With HSE06 hybrid DFT, we obtain for In4Nb2Ca (I4/mmm) a calculated band-gap energy of 0.00 eV.
With HSE06 hybrid DFT, we obtain for AgReO4 (I41cd) (remark: doubtful: it relaxed to a cell whose proportions differ from the given one's by over 8%) a calculated band-gap energy of 4.35 eV.
With rSCAN, we obtain for NiRuMoW (Pmm2) (uniaxially strained by +1.6% along [010], zero transverse strain) a calculated band-gap energy of 0.00 eV.
Calculations on C10H8BCl2N2 (P-1) with HLE17 (remark: doubtful: the gap is so narrow that the bands may be crossed or inverted) yield a calculated band-gap energy of 0.14 eV.
Calculations on Al6TiCo (P-6m2) (lattice fixed to that of CoCuAl6) with r2SCAN meta-GGA yield a calculated band-gap energy of 0.00 eV.
With DFT-LDA, we obtain for CdPd7 (Fm-3m) (+2.4% isotropic strain within the (110) plane) a calculated band-gap energy of 0.00 eV.
With MS0, we obtain for Sn3Pb3S4Se2 (P3m1) (uniaxially strained by -3% along [11-20], zero transverse strain) (remark: doubtful: the gap is so narrow that the bands may be crossed or inverted) a calculated band-gap energy of 0.09 eV.
With HSE06 hybrid DFT, we obtain for HgCu2GeS2Se2 (Fmm2) a calculated band-gap energy of 0.86 eV.
With DSH, we obtain for C18H10Cl2O2S2 (P21/c) a calculated band-gap energy of 2.83 eV.
With GW (G0W0 from HSE06), we obtain for MgH12TeO9 (R3) a calculated band-gap energy of 7.19 eV.
Calculations on elpasolite BiNaCs2Br6 with DD-RSH-CAM yield a calculated band-gap energy of 4.96 eV.
With HSE06+D3, we obtain for Pt2TiS6 (R-3) a calculated band-gap energy of 1.85 eV.
Calculations on NiMn2Si (I4/mmm) with MGGAC (remark: doubtful) yield a calculated band-gap energy of 0.00 eV.
Calculations on FeMn5 (Cm) with r²SCAN+rVV10 yield a calculated band-gap energy of 0.00 eV.
With DFT (PBEsol), we obtain for In2Sc2YN5 (R3m) (uniaxial [0001] strain of +1%) a calculated band-gap energy of 0.61 eV.
Calculations on Cu4BaP2 (R-3m) (-2% isotropic strain within the (0001) plane) with r2SCAN meta-GGA yield a calculated band-gap energy of 0.00 eV.